{"compound": "amorphous InGaZnO4 (cooled at 270 K/ps)", "system": "O atom (bonded to 1 In and 3 Zn; 3.84 Å from the defect) at an O vacancy (charge +2; the missing O was bonded to 1 In, 1 Ga and 1 Zn; nearest metals In at 1.9 Å, Zn at 2.0 Å, Ga at 2.5 Å, Ga at 3.1 Å and Ga at 3.3 Å)", "method": "LAK on r2SCAN geometries", "remark": "such values missed their lab check; a learned potential made the glass", "C_Q(¹⁷O) [MHz]": 2.10}
{"compound": "bixbyite indium oxide", "space_group": "#206", "system": "Mn atom occupying an In lattice site (Mn_In), charge 0, spin 2, on the In site with 6 O at a mean 2.19 Å, about C2 symmetry, nucleus: In with 6 O at 2.10 to 2.23 Å, 3.87 Å from the atom with the most spin, mean of 2 alike", "method": "PBEsol on HSE06 geometries", "remark": "the isotropic part lacks core polarization", "¹¹⁵In isotropic hyperfine constant [MHz]": 32.6, "axial hyperfine parameter b for indium-115 (with A∥ = a + 2b) [MHz]": 0.44}
{"compound": "rearranged form of bare monoclinic HfO2(001), after adsorbing 2.8 HCl per nm²", "system": "removal of one surface atom as H2O(g), 1.05 nm² cell", "method": "HSE06//r2SCAN+rVV10", "remark": "not checked against measurements; an upper bound", "E_removal (easiest site found, any ligands from the surface) [eV]": 1.65}
{"compound": "Pt(CH₃)(CO)₂ adsorbate on PtSi(011) with Si termination, indexed with axes b < a < c", "method": "r2SCAN+rVV10//rev-vdW-DF2", "remark": "the same calculation in rev-vdW-DF2 missed its lab check", "formation energy referenced to solid Pt and gas-phase CH₄, H₂O and H₂ [eV]": 4.48}
{"compound": "the reaction cyclo[CH(SiH)CHCHCHCH]* → cyclo[CH(Si)CHCHCHCH]* + H* on Si-terminated C54-TiSi2(111)", "method": "optB88-vdW//rev-vdW-DF2", "remark": "the same calculation in rev-vdW-DF2 missed its lab check", "activation barrier relative to the adsorbed reactant [eV]": 0.56}
{"compound": "HBr-modified α-Al₂O₃(0001) (0.7 molecules/nm² adsorbed on the bare surface)", "system": "lateral cell area of 1.37 nm²", "method": "r2SCAN+rVV10", "avg. Bader partial charge prior to modification, surface Al binding 1 added Br [e]": 2.55, "⟨q_Bader⟩ after modification, surface Al coordinated by 1 added Br [e]": 2.54, "average initial length of the Al–O back bonds left unbroken by the modification, for surface Al atoms that bond to 1 added Br [Å]": 1.687, "dbb(Al–O), mean over intact back bonds, after modification, surface Al bonded to 1 added Br [Å]": 1.772}
{"compound": "benzotriazole adsorbed on 4H-SiC(0001), with one OH on each top Si atom", "system": "undissociated, 1.02 molecules/nm²", "method": "rev-vdW-DF2//r2SCAN+rVV10", "remark": "not checked against measurements; an idealized termination", "adsorption energy (negative if bound) [eV]": -0.64}
{"compound": "Si₀.₅Ge₀.₅(100)(2×1) at 1 ML H coverage (one H on each dimer atom)", "system": "reaction Si-H* + Si2H6 → Si-SiH2(SiH3)* + H2, lateral cell area 1.22 nm², under 10 Pa of gas", "method": "transition-state theory on optB88-vdW//r2SCAN+rVV10", "remark": "r2SCAN+rVV10 missed its lab check on sticking probabilities; one random arrangement of the alloy; other bonds change too; with estimated vibrations", "log10 of the rate constant from the adsorbed state in s⁻¹ at 250 °C": -7.0}
{"compound": "antiferrodistortive strontium titanate", "system": "Sr vacancy (V_Sr), charge -1, spin 1/2, about C1 symmetry, nucleus: O with 2 Ti at 2.08 to 2.09 Å and 2 Sr at 2.72 to 2.78 Å, with the most spin", "method": "PBEsol on HSE06 geometries", "remark": "this charge is never the stable one; some of the distortion may be the host's own", "¹⁷O isotropic hyperfine coupling constant [MHz]": -19.9, "¹⁷O anisotropic HFCC A_aniso (A∥ = A_iso + 2A_aniso) [MHz]": -74.6, "¹⁷O quadrupole coupling constant [MHz]": -7.80, "N↑ − N↓ in the atom's Voronoi cell [electrons]": 0.520}
{"compound": "gas-phase dissociative electron attachment e⁻ + nBuNH2 → CH3CH2CH2CH2NH⁻ + H", "system": "parent molecule: butylamine", "method": "r2SCAN-D4//ωB97X-D3(BJ)", "remark": "not checked against measurements", "minimum energy thermochemically required for the reaction at 0 K [eV]": 3.49}
{"compound": "monoclinic zirconia", "system": "Ru atom occupying a Zr lattice site (Ru_Zr), spin-polarized, total moment 1 μB at charge state -3 and 0 μB at charge state -4, not the lowest-energy structure but a metastable one at charge state -3", "method": "HSE06", "remark": "one charge is never the lowest (negative U)", "ε(3−/4−) − Ev [eV]": 4.68, "Ec − ε(3−/4−) [eV]": 0.61}
{"compound": "gaseous HfCl3(StBu)", "method": "PBE0-D3(BJ)", "magnitude of the dipole moment [D]": 2.97, "highest occupied molecular orbital eigenvalue, ε_HOMO [eV]": -7.55, "computed HOMO-LUMO separation [eV]": 5.34, "E_ZPVE [kJ mol⁻¹]": 333.8, "standard molar entropy at 298 K [J/(mol K)]": 503, "harmonic frequency of the strongest IR band [cm⁻¹]": 1177}
{"compound": "gas-phase dissociation SnMe(NMe2)⁻ → SnMe + NMe2⁻", "method": "ωB97M-V//ωB97X-D3(BJ)", "remark": "not checked against measurements", "dissociation energy D_0 [eV]": 2.64}
{"compound": "chromium interstitial embedded in the layer of an unsupported 2H-WSe₂ monolayer", "method": "HSE06", "most stable charge state for EF at midgap [e]": 0.00, "maximum stable defect charge q_max [e]": 1, "most negative stable charge state [e]": -1}
{"compound": "the gas-phase reaction VO(OiPr)3 + NH3 → VO(NH2)(OiPr)2 + iPrOH", "method": "transition-state theory on ωB97M(2)//PBE0-D3(BJ)", "remark": "not checked against measurements; the barrier from the reactants' complex may be much higher", "common logarithm of the pseudo-unimolecular rate constant in s⁻¹ at 200 °C with the co-reactant at 100 Pa": -5.9, "common logarithm of the pseudo-unimolecular rate constant in s⁻¹ at 300 °C with the co-reactant at 100 Pa": -4.4, "common logarithm of the pseudo-unimolecular rate constant in s⁻¹ at 400 °C with the co-reactant at 100 Pa": -3.3}
{"compound": "PZT 50/50", "space_group": "#160", "system": "As atom occupying an O lattice site (As_O), occupying Wyckoff position 9b, surrounded by 1 zirconium, 1 titanium and 1 lead atoms at 2.19 Å on average", "method": "r2SCAN with HSE06 band edges", "remark": "a further charge may be stable; this method missed its lab check", "most positive thermodynamically stable charge state [e]": 5, "lowest stable charge state [e]": -1}
{"compound": "gaseous Au(C2H4)", "system": "name: (ethylene)gold", "method": "ωB97X-D3(BJ)", "stockholder (Hirshfeld) charge on Au [e]": -0.06, "net charge on the bound ethylene molecule from Hirshfeld population analysis [e]": 0.06, "Hirshfeld spin population on the Au atom": 0.86, "Hirshfeld spin population on the ethylene ligand": 0.14}
{"compound": "near-interface V_O for SiO₂ on the polar c-plane faces of 4H-SiC", "system": "3.1 Å into the amorphous SiO2 from interface 1, the Si face, (0001), of 4H-SiC against SiO2, total charge 0, reaction: Si-Si + H2 → Si-H + H-Si", "method": "RPBE + transition-state theory with a kT/h prefactor", "remark": "one path at one site in one model; not checked against measurements", "log₁₀ of the forward reaction rate (s⁻¹) including zero-point energy at 125 °C": -5.7, "log₁₀ of the forward reaction rate (s⁻¹) including zero-point energy at 400 °C": 2.1, "log10 of the ZPE-corrected reverse rate constant in s⁻¹ at 125 °C": -14.7, "log10 of the ZPE-corrected reverse rate constant in s⁻¹ at 400 °C": -3.2}
{"compound": "amorphous Si3N4 with 4.3 NH2 and 4.3 NH per nm²", "system": "bis(cyclopentadienyl)dimethylhafnium adsorbed on a full inhibitor layer of acetylacetone (enol) (bound by Hacac + NH2* → C5H7O2* + NH3; 3.4 per nm²), 1.16 nm² cell, gas at 10 Pa", "method": "transition-state theory on r2SCAN+rVV10", "remark": "not checked against measurements; one patch of a glass that a learned potential made; the slab has a lower form; with estimated vibrations", "log10 θ_mol,eq (fractional, non-reactive) at 250 °C": -7.5}
{"compound": "entrance-channel complex of the gas-phase HfF₄ + N₂H₄ → Hf(NH₂NH)F₃ + HF protolysis", "system": "spin singlet", "method": "PW6B95-D3(BJ)//ωB97X-D3(BJ)", "remark": "not checked against measurements", "ΔH(298 K) relative to separated reactants [kJ mol⁻¹]": -101.1}
{"compound": "amorphous In-Ga-Zn oxide (In:Ga:Zn = 2:1:1)", "system": "Zn atom (with a share of the trapped electrons; neighbours O at 2.02, 2.10 and 2.18 Å; nearest metal Zn at 2.57 Å; 1.58 Å from the defect) at an O vacancy (charge 0; the missing O was bonded to 2 In and 2 Zn; nearest metals Zn at 1.6 Å, Zn at 1.9 Å, In at 2.1 Å, In at 2.5 Å and Ga at 3.4 Å)", "method": "LAK ΔSCF on r2SCAN geometries", "remark": "not checked against measurements; a learned potential made the glass", "zinc 2p core-level binding energy minus its mean value in the film without defects [eV]": 0.28}
{"compound": "the reaction SiF3CH3* → SiF2CH3* + F* on Si-terminated tetragonal WSi2(112)", "method": "rev-vdW-DF2", "length of the breaking Si-F bond in the transition state [Å]": 1.82, "magnitude of the imaginary frequency at the transition state in the rigid-slab approximation [cm⁻¹]": 154, "q_ads(TS), net Bader charge [e]": -0.41, "ZPE(TS) − ZPE(reactant state) [eV]": -0.04}
{"compound": "CdI2-type hafnium disulfide", "system": "Y atom occupying a Hf lattice site (Y_Hf), best-case growth conditions for incorporation, μ_Y = -5.89 eV and μ_Hf = -5.1 eV with the elemental standard states as zero", "method": "r2SCAN+rVV10 with HSE06 band edges", "remark": "not checked against measurements", "defect formation energy at the valence band maximum (q = +1) [eV]": 2.18, "defect formation energy at the valence band maximum (q = -1) [eV]": 1.60, "defect formation energy at mid-gap [eV]": 0.67}
{"compound": "the product complex of the gas-phase ligand exchange Nb(CH3O)5 + SiH2Cl2 → Nb(CH3O)4Cl + SiH2ClOCH3", "system": "singlet", "method": "ωB97X-D3(BJ)", "length of the Nb–O bond that is cleaved in the reaction [Å]": 2.20, "MBO of the Nb–O bond that breaks in the reaction": 0.30, "length of the Si–Cl bond that is cleaved in the reaction [Å]": 3.54, "MBO of the Si–Cl bond that breaks in the reaction": 0.00, "Nb–Cl separation for the bond created by the reaction [Å]": 2.43, "Mayer bond order for the niobium–chlorine bond established in the course of the reaction": 0.97}
{"compound": "reaction acac* + HI* → Hacac* + I* on Rh(111)", "system": "Hacac: acetylacetone (enol), acac: acetylacetonate", "method": "RPBE//rev-vdW-DF2", "remark": "no saddle, as the path falls straight to the products", "proposed-path barrier height with the reactants adsorbed far apart as the zero of energy [eV]": 0.12}
{"compound": "indium arsenide", "space_group": "#216", "system": "Si solute atom at an As lattice site, coherent TB on (111),, twinned by rotation, not reflection, net charge -1", "method": "r2SCAN", "Bader charge on Si at the site closest to the fault plane [e]": -0.43, "distance between silicon and its closest atom, for Si on the site nearest the fault plane [Å]": 2.557, "Bader charge of Si far from the fault [e]": -0.43, "shortest bond length of Si in the bulk-like region away from the fault [Å]": 2.557}
{"compound": "bare Cu(111)", "system": "reaction Ru(EtCp)(dmpd) → Ru(EtCp)* + dmpd* (Ru(EtCp)(dmpd) = (2,4-dimethylpentadienyl)(ethylcyclopentadienyl)ruthenium), 0.88 nm² cell", "method": "r2SCAN+rVV10", "remark": "this method missed its lab check on barriers; a higher saddle may lie on the way; a structure isn't fully relaxed; crowded by its periodic images; the saddle covers only part of the step", "activation barrier relative to the adsorbed state [eV]": 1.38, "energy of the transition state with respect to the separated reactants [eV]": 0.22}
{"compound": "reaction [In(OH)₃–NH₂]⁻(aq) + HF(aq) (In–N cleavage, cluster model of InN in alkali)", "system": "3 additional explicit waters, etchant concentration 1 mol/L, via initial coordination of the entering group to the metal", "method": "ωB97M-V/C-PCM//B3LYP-D4", "remark": "this method missed its lab check; includes the metal's uptake of water; the metal may hold too few waters", "free energy of the pre-reaction complex with respect to the isolated reactants at 25 °C [kJ mol⁻¹]": -85.3, "free energy of the In–F bond-forming transition state TS1 relative to the isolated reactants at 25 °C [kJ mol⁻¹]": -57.0, "intermediate free energy referenced to the free reactants (bond not yet broken, entering group other than water bonded to the metal, 25 °C) [kJ mol⁻¹]": -104.1, "Gibbs energy at 25 °C of the second transition state, where the indium–nitrogen bond breaks, referenced to infinitely separated reactants [kJ mol⁻¹]": -67.1, "free energy of the product complex with respect to the isolated reactants at 25 °C [kJ mol⁻¹]": -64.0}
{"compound": "interstitial O near the interface of amorphous HfO2 on amorphous In3GaZn2O8", "system": "0.9 Å into the amorphous HfO2 from interface 1, bonded to 2 Hf + 1 O at charge +1, bonded to 1 Hf + 1 In + 1 Zn at charge -2, Fermi level at the VBM of amorphous In3GaZn2O8, against O2 molecules", "method": "HISS", "remark": "one site in one model; not checked against measurements", "formation energy (q = +1) [eV]": -0.92, "formation energy (q = 0) [eV]": 0.65, "formation energy (q = -1) [eV]": 3.22, "formation energy (q = -2) [eV]": 4.87}
{"compound": "CO adsorbed on bare RuAl(110)", "system": "coverage 1.00 per nm², intact", "method": "rev-vdW-DF2", "remark": "the same calculation in r2SCAN+rVV10 missed its lab check", "adsorption energy (negative if bound) [eV]": -2.26}
{"compound": "AlN(0001) with 75% of the surface Al atoms bearing NH₂ and 25% bearing NH₃", "system": "reaction Ru(tmm)(CO)3 → Ru(tmm)(CO)2* + CO (Ru(tmm)(CO)3 = tricarbonyl(trimethylenemethane)ruthenium), lateral cell area: 1.00 nm²", "method": "r2SCAN+rVV10", "remark": "not checked against measurements; the polar slab has an unscreened field", "ΔEr for forming the adsorbed products from the non-interacting reactants [eV]": 0.58, "ΔEr for non-interacting reactants going to non-interacting products [eV]": 0.76, "energy required to desorb the gaseous product [eV]": 0.17}
{"compound": "gas-phase reaction NH3 → NH2 + H", "method": "CCSD(T)//PBE0-D3(BJ)", "remark": "not checked against measurements", "ΔHr(T = 298 K) [kJ mol⁻¹]": 445.8}